Calculated properties

At the HSE06 level, Sn2CdO2Br2 in C2/m shows a theoretical layer band gap of 3.35 eV.

At the HSE06 level, a (001)-oriented C20H26CoF8N4O10 surface in P-1 (outermost layer F (out of CFH), subsurface F (out of FH2), half a plane of H and C2O2, from the bulk band edges) shows an electron affinity of 1.96 eV.

At the r²SCAN+U level, the (110) surface of Cs3Co(NO2)6 in Fm-3 (ending in O (out of N2O) over 2 O, 2 N (out of N2O) and O) shows a surface energy of 0.22 J/m2.

At the r²SCAN+rVV10 with HSE06 band edges level, the magnesium vacancy in AlMg2AgSe4 in I-42m (remark: further charges may be stable) shows a zero phonon line (electron capture at charge -1) of 1.43 eV, a relaxation energy (electron capture at charge -1) of 0.35 eV, a mean phonon energy (electron capture at charge -1) of 32 meV, a lower bound on the Huang Rhys factor (electron capture at charge -1) of 11.3, a classical barrier to nonradiative capture (electron capture at charge -1) of 0.81 eV and an emission peak if radiative (electron capture at charge -1) of 1.07 eV.

At the r²SCAN with HSE06 band edges level, interstitial H in Li3HoSb2 in P-3m1 (in the growth that favours it most) shows a formation energy with Fermi level in mid gap of 1.46 eV.

According to r2SCAN, a (010)-oriented In6Ni3La surface in Pmmn (outermost layer Ni, subsurface half a plane of In, half a plane of In and LaNiIn2) has a surface energy of 1.28 J/m2.

According to r²SCAN+rVV10 with HSE06 band edges, Be on Al's site in Mg2Al2S5 in P-3m1 (remark: further charges may be stable) has a zero phonon line (electron capture at charge 0) of 2.19 eV, a relaxation energy (electron capture at charge 0) of 0.63 eV, a mean phonon energy (electron capture at charge 0) of 43 meV, a lower bound on the Huang Rhys factor (electron capture at charge 0) of 14.5, a classical barrier to nonradiative capture (electron capture at charge 0) of 0.97 eV and an emission peak if radiative (electron capture at charge 0) of 1.56 eV.

At the r2SCAN level, the (101) surface of Zr4RhIr in I422 (ending in Zr over Ir and, on the other side, ending in Zr over Rh) shows a mean surface energy of 1.86 J/m² and a mean tensile surface stress averaged over directions of 2.0 N/m.

At the r²SCAN+U level, a (001)-oriented farringtonite-type cobalt phosphate surface in P21/c (outermost layer half a plane of Co, subsurface O) shows an outer atoms move out from slab middle (Co) of -1.27 Å.

According to r²SCAN+rVV10 with HSE06 band edges, lead-site cobalt in rock-salt lead telluride (growth conditions giving the lowest defect formation energy) has a formation energy with Fermi level at valence band top (charge -3) of 4.67 eV.

At the HSE06 level, a (100)-oriented HfMgBa2Se5 surface in Cmc21 (outermost layer HfMgBa2Se5, subsurface HfMgBa2Se5, from the bulk band edges) shows an ionization potential of 5.19 eV.

At the HSE06 level, cerium-site scandium adjacent to the oxygen vacancy in ceria (CeO2) in Fm-3m (remark: a lower state of Sc_Ce–v_O(0) may be missing) shows a transition level above valence band (+1/0) of 2.89 eV and a transition level below conduction band (+1/0) of 0.63 eV.